## HgAt2 (I-42d, no. 122)
r2SCAN+rVV10 results
electron effective mass m*: 0.21 m_e

## kyanite (Al2SiO5)
PBEsol results
electron effective mass m*: 0.40 m_e

## HP1-SiS2
rev-vdW-DF2 results
electron effective mass m*: 0.56 m_e

## Zn3HgS4 (P3m1, no. 156), -2% isotropic strain within the (0001) plane
GLLB-SC results
electron effective mass m*: 0.17 m_e

## 15R-SiC (R3m, no. 160)
r2SCAN+D4 results
electron effective mass m*: 0.35 m_e
experiment: electron mass = 1 m_e (15R)

## Bi4MgSrO8 (Cm, no. 8)
LDA results
electron effective mass m*: 0.60 m_e

## Sc2GeO5 (C2/c), +1% uniaxial strain along [010]
r2SCAN+rVV10 results
electron effective mass m*: 0.78 m_e

## TiZrSnBaO6 (P4mm, no. 99), (001) biaxial strain, ε_∥ = -2.25%, ε_⊥ = 0
r²SCAN results
remark: doubtful
electron effective mass m*: 0.83 m_e

## Ga2SeS (R3m, no. 160)
rev-vdW-DF2 results
electron effective mass m*: 0.15 m_e

## Ga2CaSr2P4 (P1, no. 1), +1.5% axial strain in the [100] direction
PBEsol results
electron effective mass m*: 0.39 m_e

## Al3GaInY2N7 (Cm, no. 8)
r²SCAN results
electron effective mass m*: 0.28 m_e

## C6H2F4O2 (P21/c), at 3 GPa
r2SCAN+D3(BJ) results
electron effective mass m*: 0.59 m_e

## vacancy-ordered double perovskite Rb2SnCl6 (Fm-3m)
r²SCAN results
electron effective mass m*: 0.52 m_e

## Rb2SeCl4Br2 (I4/mmm, no. 139)
LDA results
electron effective mass m*: 0.52 m_e

## Ga2TeSe2 (P1, no. 1), -2.4% isotropic strain within the (001) plane
r²SCAN results
electron effective mass m*: 0.29 m_e

## Tl2SrBaI6 (R3, no. 146)
r²SCAN results
remark: doubtful
electron effective mass m*: 1.07 m_e

## 1T-PtS2, (10-10) biaxial strain, ε_∥ = +3%, ε_⊥ = 0
r2SCAN+D3(BJ) results
electron effective mass m*: 0.33 m_e

## ZrBi3CuNa2S8 (C2/m, no. 12)
r²SCAN results
electron effective mass m*: 0.28 m_e

## C16H14IN3Se2 (P1, no. 1)
vdW-DF-cx results
electron effective mass m*: 4.23 m_e

## CdLiI3 (C2/m, no. 12)
rev-vdW-DF2 results
electron effective mass m*: 0.33 m_e

## LiNbO3-type ZnGeO3 (R3c, no. 161)
PBEsol results
electron effective mass m*: 0.22 m_e

## C2H6N10S2 (P-1, no. 2)
AK13 results
remark: doubtful
electron effective mass m*: 4.82 m_e

## TiSiC2 (P-4m2, no. 115)
HISS results
electron effective mass m*: 0.53 m_e

## BiGa2Ir4Nb4Sb (I-4, no. 82), [110]–[001] shear strain: +2.25%
HSE06 results
remark: doubtful
electron effective mass m*: 0.28 m_e